DFT results

formula, space group, functional, remark, bulk modulus [GPa]
MgIr2In, "Fm-3m, #225", GGA-PBEsol, -, 186
SrCaMgP2, Cmc21, PET-OMat-S+D3(BJ) (machine-learned potential), -, 48
SrPt4In, "F-43m, #216", GGA-PBEsol, -, 156
Al2SiSe, "I-42d, #122", GGA-PBEsol, -, 63
CaHfV2O8, "I-4m2, #119", PET-MAD-S 1.6 (machine-learned potential), -, 150
CdZnSnO4, Imma, GGA-PBEsol, -, 139
Hf2Ta2CN3, "P3m1, #156", SevenNet-l3i5 (machine-learned potential), -, 315
Sr2CuPdCl8, "Fmmm, #69", GGA-PBEsol, not the ground state, 39
Ir2ZnAl, "P4/mmm, #123", HSE, -, 239
MgHgZn2Se4, "P3m1, #156", BEEF-vdW, -, 46
TiPtSi, "F-43m, #216", PET-OMAD-S (machine-learned potential), -, 179
K2SF6, "Fm-3m, #225", PET-MAD-S 1.6 (machine-learned potential), -, 23